Q: What does r2SCAN give for a neutral Sc vacancy (14-fold site) in Sc2NiAl [Pmm2] (32-atom cell)?
A: The largest shift of a host atom is 0.556 Å.

Task: estimate the SevenNet-l3i5 (machine-learned potential) result for vanadium substituting for niobium (7-fold site) in tetragonal Nb5Se4 [I4/m] (substituted fraction x = 1/15).
Answer: substitution energy 0.1 eV

Task: estimate the r²SCAN+SOC result for orthorhombic Hf3Ti2C2N3(010) [Imm2] (4.5 Å thick film) (remark: doubtful).
Answer: density of states within about 0.2 eV of the Fermi level 0.324 states/eV per atom

Q: What does r2SCAN give for hexagonal Sc2Co3Si(10-10) [P6_3/mmc] (4.3 Å thick film) (remark: doubtful)?
A: The spin polarisation near the Fermi level is -31.98 %.

Q: What does r2SCAN give for a slab model of the (11-20) surface of Ti2GaN (thickness t ≈ 9 Å (ordered-cell indices), Fe substitution at the outermost Ti sites)?
A: The density of states within about 0.2 eV of the Fermi level is 0.420 states/eV per atom, the spin polarisation near the Fermi level is -5.07 % and the largest spin moment on one atom is 2.382 μB.

Q: What does PBEsol give for gallium substituting for germanium (site 3 of 3) in triclinic K2Cu3Ge5O14 [P-1] (substituted fraction x = 1/5)?
A: The net spin moment of the cell is 2 μB and the largest spin moment on one atom is 0.475 μB.

Task: estimate the WC result for CoPdNi2 [R3m].
Answer: magnetic moment 0.8 μB per atom

Q: What does r2SCAN give for a neutral interstitial carbon atom in cubic RuAl12 [Im-3] (26-atom host supercell, Al-rich regime)?
A: The formation energy is 1.7 eV.

Q: What does HSE06 give for tetragonal Y2ZrAs3(100) [I4/mmm] (8.0 Å thick film)?
A: The density of states within about 0.2 eV of the Fermi level is 0.269 states/eV per atom.

Task: estimate the HSE06 result for the (11-20) surface of Mg5Zn [P-6m2] (7.8 Å film).
Answer: work function 3.5 eV

Task: estimate the r2SCAN result for rubidium substituting for strontium in tetragonal SrCu2O2 [I4_1/amd] (substituted fraction x = 1/6).
Answer: lattice constant a 5.527 Å, lattice constant c 9.807 Å, mean distance from the doped site to its 6 nearest neighbours 2.935 Å and change in volume per atom 2.628 %

Task: estimate the HSE06+D3 result for trigonal Mg2Ga2S5 [P-3m1].
Answer: volume 20 Å³ per atom

Q: What does PBEsol give for Au2SnBi [Pmmn]?
A: The volume is 24 Å³ per atom.

Q: What does optPBE-vdW give for lithium substituting for nickel (next to 4 Ni and 8 Pt) in monoclinic CrPt4Ni3 [C2/m] (substituted fraction x = 1/12)?
A: The density of states within about 0.4 eV of the Fermi level is 1.372 states/eV per atom, the spin polarisation near the Fermi level is 8.64 %, the net spin moment of the cell is 14.36 μB and the largest spin moment on one atom is 2.382 μB.

Q: What does HISS give for a slab model of the (110) surface of RuIr8 (slab thickness ca. 12 Å, Miller indices {100} in the underlying cubic lattice, Au substitution at the outermost Ir positions)?
A: The density of states within about 0.2 eV of the Fermi level is 0.623 states/eV per atom.

Task: estimate the r2SCAN result for bismuth substituting for tellurium in monoclinic Cd2Zn2Se3Te [C2] (substituted fraction x = 1/4) (remark: doubtful).
Answer: net spin moment of the cell 0.333 μB and largest spin moment on one atom 0.090 μB